1. HgZnSTe (I212121): LDA (remark: doubtful: the gap is so narrow that the bands may be inverted) CBM effective mass 0.03 m₀
2. trigonal CaSr$_{2}$As$_{2}$ (calcium strontium arsenide) (P$\bar{3}$m1, No. 164): TASK CBM effective mass 0.44 m₀
3. CaZrSiGeO7 (P1): r2SCAN+D3(BJ)-ATM CBM effective mass 0.57 m₀
4. trigonal PSCl (P3m1, No. 156): rev-vdW-DF2 CBM effective mass 0.68 m₀